* C14H14N4O6 in No. 2, at 6 GPa: PET-OMat-S+D3(BJ) (machine-learned potential) (remark: without LO-TO splitting) maximum zone-center phonon frequency (no LO-TO splitting) 3346 cm^-1
* SrFeBi2O6 in No. 146: PET-OMat-S (machine-learned potential) (remark: without LO-TO splitting) maximum zone-center phonon frequency (no LO-TO splitting) 496 cm^-1
* In2CS in I-42d, +3% uniaxial strain along [110]: HSE06 a-axis length 5.633 Å, length of lattice vector c 10.52 Å, density 5.452 g/cc, avg. NN distance rNN 2.283 Å, shortest bond length from In to its first coordination sphere 2.172 Å, largest In–ligand distance in the first coordination shell 2.180 Å
* BaCaPBr in R-3m: LAK formation energy per atom -1.8 eV atom⁻¹
* rhombohedral elemental bismuth in No. 166: HSE06 calculated energy band gap 0.0 eV; vs measured: smallest direct gap = 0.01 eV (semimetal, gap at L point, approximate)
* La4Cu4O4SSe3 in No. 99: r²SCAN directionally averaged hole effective mass (harmonic mean) 0.730 m₀
* Nb2GeO6 in No. 15, on the lattice of Nb2SnO6: evGW0@r²SCAN calculated minimum direct band gap 3.466 eV
* MgLi2SiSe4 in I-42m: PBEsol B0 38 GPa